{"formula": "hydroxyl-terminated alpha-Al2O3(0001) with 5.1 terminal and 5.1 bridging OH groups per square nanometer", "case": "C atom (in C9H17N2Zr; bonded to 3 H and N; one of 4 alike) of the adsorbed product of the step O-H* + ZrCp(NMe2)3 → O-Zr(C5H5)(NMe2)2* + HNMe2, coverage = 0.73/nm2", "xc": "r2SCAN on r2SCAN+rVV10 geometries", "remark": "the product may have lower forms", "Bader charge on C in the ground state [e]": 0.41, "Q_Bader of C (final state, incl. core-hole charge) [e]": -0.75, "Bader electrons gained by the adsorbate upon core-hole creation (overestimates the charge transfer)": 0.07, "spread of initial-state C 1s binding-energy shifts over like sites (maximum minus minimum) [eV]": 0.32}
{"formula": "F-43m phase of GaAs with Zr-for-Ga substitution at 6.25% of the Ga positions (doping level 1.4×10²¹ cm⁻³)", "case": "periodically repeated neutral dopants, lattice constants fixed at the undoped r2SCAN values, no SOC", "xc": "LAK on r2SCAN geometries", "remark": "not checked against measurements", "magnetic moment per impurity atom [Bohr magnetons]": 1, "on-site magnetic moment of zirconium [Bohr magnetons]": 0.54, "magnetic moment on the atoms neighboring Zr [Bohr magnetons]": -0.06}
{"formula": "amorphous Ga-Zn oxide (Ga:Zn = 5:1)", "case": "Ga atom (with a share of the trapped electrons; neighbours O at 1.86, 1.90 and 1.94 Å; nearest metal Ga at 2.48 Å; 3.92 Å from the defect) at interstitial H (charge -1; as a hydroxyl; nearest metals Ga at 2.4 Å, Ga at 2.5 Å, Ga at 2.5 Å, Ga at 2.7 Å and Ga at 2.9 Å)", "xc": "r2SCAN ΔSCF", "remark": "not checked against measurements; a learned potential made the glass; metals trap two of the electrons; includes a lasting rearrangement of the glass; without the cell's charged background, about 0.2 eV higher per unit of positive charge", "Ga 2p binding energy relative to the average for gallium in the defect-free film [eV]": -0.17}
{"formula": "bare Ir(111)", "case": "band of the C-H stretch of CH3 bonded to N (the higher in wavenumber of 2 such; 4 modes per cell) at the reacting site after the step Hf(NMe2)4 → Hf(NMe2)3* + NMe2*, 1.0 nm² cell", "xc": "r2SCAN+rVV10", "remark": "not checked against measurements; the product may have lower forms", "IR band intensity per simulation cell (electric field along the surface normal) [km/mol]": 67}
{"formula": "Ru diffusion along the coincidence interface of Cu(111) with Ta-terminated WC-type TaN(0001)", "case": "matched at 4:3 surface cells, rotated by 30°, TaN strained by -0.6% and -0.6%", "xc": "DFT (r2SCAN)", "remark": "this method missed its lab check; an idealized interface; may depend on the cell's width", "E(Ru_Cu + V_Cu pair) − E(most stable Ru state there) [eV]": 0.60}
{"formula": "gaseous S(NEt2)2", "case": "name: bis(diethylamido)sulfur", "xc": "binary-encounter-Bethe (BEB) theory on G0W0 levels//ωB97X-D3(BJ)", "remark": "not checked against measurements", "ionization rate constant Kiz for Maxwellian electrons at Te = 2 eV [m³/s]": 1.1e-15, "ionization rate constant Kiz for Maxwellian electrons at Te = 3 eV [m³/s]": 7.6e-15, "ionization rate constant Kiz for Maxwellian electrons at Te = 5 eV [m³/s]": 4.6e-14, "ionization rate constant Kiz for Maxwellian electrons at Te = 10 eV [m³/s]": 2.3e-13}
{"formula": "amorphous In-Zn-O with In:Zn = 1:5", "case": "Zn atom (with a share of the trapped electrons; neighbours O at 1.95, 1.96 and 2.01 Å; nearest metal In at 2.77 Å; 2.07 Å from the defect) at an O vacancy (charge 0; the missing O was bonded to 2 In and 2 Zn; nearest metals In at 1.7 Å, Zn at 1.9 Å, Zn at 2.1 Å, In at 2.9 Å and Zn at 3.2 Å)", "xc": "DFT (r2SCAN)", "remark": "a learned potential made the glass; it may ionize in a larger cell", "number of s electrons gained within the atom's sphere on introducing the defect": 0.05}
{"formula": "initially bare 4H-SiC(11-20), after adsorbing 11.2 F per nm²", "case": "removal of one surface atom as CF4(g), 1.07 nm² cell", "xc": "RPBE//r2SCAN+rVV10", "remark": "not checked against measurements; a rebuilt layer, which a real surface needn't reach; an upper bound", "ΔE_rem (minimum over sites found, any ligands supplied by the surface) [eV]": 7.06}
{"formula": "amorphous In-Ga oxide (In:Ga = 2:1)", "case": "O atom (bonded to 1 In and 2 Ga; 2.85 Å from the defect) at an O vacancy with one H 4.4 Å away (charge +1; as H on metal; the missing O was bonded to 1 In and 2 Ga; the metals nearest to the vacant site are Ga at 2.1 Å, Ga at 2.5 Å, In at 2.7 Å, In at 3.1 Å and Ga at 3.2 Å)", "xc": "LAK on r2SCAN geometries", "remark": "such values missed their lab check; a learned potential made the glass", "¹⁷O quadrupole coupling C_Q (eQV_zz/h) [MHz]": 5.24}
{"formula": "single C adatom on one-layer WS2", "xc": "r2SCAN+rVV10", "adatom–S bond length (shortest) at the most stable site [Å]": 1.71, "perpendicular height over the clean surface's highest atom, in the most favorable site [Å]": 1.69, "QTAIM (Bader) charge at the minimum-energy site [e]": -0.21, "adatom local spin magnetic moment, magnitude, by Hirshfeld analysis at the energetically most favourable site [Bohr magnetons]": 1.26}
{"formula": "surface step Al(CH3)2ClF* + RuF4* → Ru(CH3)F4* + Al(CH3)ClF* on the Al/Ru-terminated (110) face of RuAl", "xc": "harmonic transition-state theory on RPBE//rev-vdW-DF2", "remark": "only an estimate, as no saddle converged; further bonds break past the saddle", "log10 of the backward rate constant in site⁻¹ s⁻¹ at 300 °C and unit coverages": 2.1}
{"formula": "AlBr2Cl at Al-terminated ZrAl3(110) (D0₂₃ phase)", "xc": "optB88-vdW//rev-vdW-DF2", "remark": "the same calculation in rev-vdW-DF2 missed its lab check on binding energies", "ΔG_ads (harmonic approximation, 200 °C, 10 Pa) [eV]": -0.96, "ΔG_ads (harmonic approximation, 300 °C, 10 Pa) [eV]": -0.70, "ΔG_ads (harmonic approximation, 400 °C, 10 Pa) [eV]": -0.44}
{"formula": "wurtzite GaN", "sg": "P63mc", "case": "Mo migration by the interstitial mechanism, path: the lowest for long-range travel within one plane, charge +3", "xc": "hybrid DFT (HSE06)", "remark": "a change of spin could lower the barrier; a doubtful electronic state; not checked against measurements", "migration barrier Em [eV]": 2.09, "migration volume ΔVm = ∂Em/∂P [Å3]": 4.1}
{"formula": "N at a subsurface interstitial site of W(110)", "case": "least tightly bound of 6 adsorbed N per cell (10.5 per nm²), incorporated at its most favorable site up to 2.15 Å into the slab, with the others kept on the surface", "xc": "rev-vdW-DF2", "remark": "this method missed its lab check on pure metals", "energy relative to the N adatom [eV]": 0.48}
{"formula": "gaseous Zr(OMe)3", "case": "name: trimethoxozirconium", "xc": "G0W0@ωB97X-D3(BJ)//ωB97X-D3(BJ)", "remark": "not checked against measurements", "BE of occupied level 1 (levels counted from the highest, degeneracies grouped) [eV]": 6.1, "BE of occupied level 2 (levels counted from the highest, degeneracies grouped) [eV]": 10.2, "BE of occupied level 3 (levels counted from the highest, degeneracies grouped) [eV]": 10.7, "BE of occupied level 4 (levels counted from the highest, degeneracies grouped) [eV]": 14.8, "BE of occupied level 5 (levels counted from the highest, degeneracies grouped) [eV]": 15.2, "BE of occupied level 6 (levels counted from the highest, degeneracies grouped) [eV]": 15.3}
{"formula": "gas-phase dissociation Mn(OH)(hfac)⁺ → Mn(OH)⁺ + hfac", "case": "hfac: hexafluoroacetylacetonato", "xc": "ωB97M-V//ωB97X-D3(BJ)", "remark": "not checked against measurements", "dissociation energy D_0 [eV]": 3.37}
{"formula": "gaseous TiCp2Me2", "case": "name: bis(cyclopentadienyl)dimethyltitanium", "xc": "binary-encounter-Bethe (BEB) theory on G0W0 levels//ωB97X-D3(BJ)", "remark": "not checked against measurements", "ionization rate constant Kiz for Maxwellian electrons at Te = 2 eV [m³/s]": 1.6e-15, "ionization rate constant Kiz for Maxwellian electrons at Te = 3 eV [m³/s]": 1e-14, "ionization rate constant Kiz for Maxwellian electrons at Te = 5 eV [m³/s]": 5.8e-14, "ionization rate constant Kiz for Maxwellian electrons at Te = 10 eV [m³/s]": 2.7e-13}
{"formula": "diffusion of the interstitial C along the coincidence interface of B20 CoSi(001) with Ti-terminated TiN(111)", "case": "commensurate 6:15 interface supercell, rotated 0°, TiN strained 1.5%/-2.4%", "xc": "DFT (r2SCAN)", "remark": "this method missed its lab check; an idealized interface; the host has moments that may be an artifact; not relaxed in its magnetic state; r2SCAN probably overstates its magnetism; the interface was relaxed in a higher electronic state", "E_seg relative to the same defect in bulk CoSi (negative = bound) [eV]": -4.05}
{"formula": "ZB gallium arsenide", "case": "Ga-site Ag (AgGa), q = -2", "xc": "DFT (r2SCAN)", "remark": "such values missed their lab check; one k-point can split like atoms by about 0.3 eV", "initial-state As 3d core-level shift (CLS) in binding energy vs. pristine bulk, mean over 4 atoms 2.5 Å from the defect centre [eV]": -0.99}
{"formula": "Mg-V co-doped h-BN-like AlN (25% Mg, 12.5% V of cation sites), constrained to be planar", "case": "fully relaxed, single Al30Mg12V6N48 SQS", "xc": "HSE06 on r2SCAN+rVV10 geometries", "remark": "not checked against measurements", "relative energy (wurtzite phase = 0) [meV per formula unit]": 79.6}
{"formula": "vacancy on the C sublattice near the nitrided SiO2/4H-SiC interface on the polar faces", "case": "6.4 Å into the 4H-SiC from interface 1, the Si face, (0001), of 4H-SiC against nitrided SiO2, at a site bonded to 4 Si", "xc": "hybrid DFT (HSE06)", "remark": "one site in one model", "M_tot (spin) for charge state -1 [Bohr magnetons]": 1, "closest Si–Si distance across the vacancy at charge -1 [Å]": 2.50, "max. Hirshfeld spin per atom (Si, q = -1) [Bohr magnetons]": 0.20}
{"formula": "purple plague", "sg": "Fm-3m", "case": "B bound to the Au vacancy, B coordination: 8 Al, incl. E_f(V_Au) vs. elemental Au, B source: B2H6, H2 released", "xc": "r2SCAN+rVV10 on rescaled r2SCAN geometries", "remark": "not checked against measurements", "solution energy without ZPE correction [eV]": 1.99, "impurity solution energy after r2SCAN zero-point correction [eV]": 1.61}
{"formula": "HZO", "sg": "Pc", "case": "complex formed by Hf-site Ga and a vacancy on the O sublattice (GaHf–VO), polar orthorhombic phase, Hf and Zr in alternate (001) planes, charge 0, spin 1/2, on the O site with 2 Hf and 1 Zr at a mean 2.11 Å, about C1 symmetry, nucleus: O with 1 Hf at 2.03 Å and 2 Zr at 2.04 to 2.13 Å, 2.75 Å from the atom with the most spin", "xc": "PBEsol on HSE06 geometries", "remark": "this charge is never the stable one", "isotropic part of the ¹⁷O hyperfine tensor [MHz]": -20.0, "anisotropic ¹⁷O hyperfine coupling constant b (A∥ = a + 2b) [MHz]": -3.17, "e²qQ/h for ¹⁷O [MHz]": -1.13, "atomic spin population (Voronoi partitioning) [electrons]": 0.041}
{"formula": "interstitial Cl in amorphous InGaZnO4 (cooled at 270 K/ps)", "xc": "HISS", "remark": "a learned potential made the glass; not checked against measurements; a lower hop is often missed; one hop doesn't show how mobile it is", "SD of the lowest hop barrier over sites, Cl hopping at charge -1 [eV]": 0.58}
{"formula": "TiSi2", "sg": "Cmcm", "case": "S trapped at a vacancy of Ti, S next to 8 Si", "xc": "PBEsol on rescaled r2SCAN geometries", "remark": "not checked against measurements", "binding energy Eb between the vacancy and the S interstitial (zero-point vibrations omitted, positive if binding is favourable) [eV]": 3.11, "trapping energy of interstitial sulfur at the vacancy (positive if trapping is favourable, including r2SCAN zero-point energy) [eV]": 3.14}
{"formula": "CH3CCHC(CH3)O on Al-terminated Ni2Al3(10-11)", "xc": "rev-vdW-DF2", "minimum bond length from adsorbed-species carbon to surface aluminum [Å]": 1.99, "minimum bond length from adsorbed-species oxygen to surface aluminum [Å]": 1.82, "longest C–C bond in the adsorbed species [Å]": 1.54, "intra-adsorbate C–O bond length [Å]": 1.31}
{"formula": "silicon", "sg": "Fd-3m", "case": "Ti substituting for Si at the 90° Shockley partial, Burgers vector 1/6⟨112⟩, line along ⟨110⟩, glide plane (111), core structure: glide set, with the single-period reconstruction, one defect per 15.4 Å of line", "xc": "DFT (r2SCAN)", "remark": "this method missed its lab check; the clean core has a lower form, which was corrected for", "binding energy to the dislocation (positive = attractive) at a Fermi level 0.08 eV above the VBM [eV]": 1.45, "binding energy to the dislocation (positive = attractive) at a Fermi level 0.59 eV above the VBM [eV]": 1.45}
{"formula": "ReCoB", "sg": "Pnma", "xc": "LAK", "remark": "not checked against measurements; the lattice has imaginary phonons at 295 K in one or more functionals", "Sharvin conductance per unit area through the (111) plane [×10¹⁵ S/m²]": 0.638, "mean ballistic G/A, averaged over all planes [×10¹⁵ S/m²]": 0.544}
{"formula": "gaseous B(SiH3)", "case": "name: (silyl)boron", "xc": "binary-encounter-Bethe (BEB) theory on Hartree-Fock orbitals with an ωB97M-V threshold", "remark": "this method missed its lab check; a structure keeps a stray imaginary mode", "peak total electron-impact ionisation cross-section [Å²]": 7.03}
{"formula": "free-standing (111) slab of monoclinic (P21/c) ZrO2 with 6 cation layers", "case": "bare, doped with 2 N for O and 1 O vacancy per 49 Å² cell, dopants in the middle layers", "xc": "PBEsol on r2SCAN+rVV10 geometries", "remark": "not checked against measurements", "ΔE_sol (reactant NH3, product H2O) [eV per N]": 2.900, "magnitude of the doping-induced change in the vacuum-level step [eV]": 0.01}
{"formula": "adsorbate-free CoSi2(111) cut to expose an intact Si-Co-Si sandwich layer", "case": "surface Si atom (bonded to 3 Co and 3 Si, and to C of the adsorbate; 0.1 Å below the adsorbate-free surface's top heavy atom) beside intact adsorbed NiCp2, coverage = 0.91/nm2", "xc": "r2SCAN+rVV10", "remark": "partly dissociated, with a bond stretched by over 18%", "shortest Si-Co bond distance [Å]": 2.24, "largest bond length d(Si–Co) [Å]": 2.28, "Si–Si bond length [Å]": 2.57, "silicon–carbon bond distance to the adsorbate [Å]": 2.00}
{"formula": "Al7BN8", "sg": "Cm", "case": "interstitial Fe atom (Fe_i), alloy with ordered site occupancies", "xc": "hybrid DFT (HSE06)", "remark": "a lower state may be missing; a charge may not be stable; the carriers may be the host's own; this method missed its lab check", "lowest value of q among the stable charge states [e]": -3}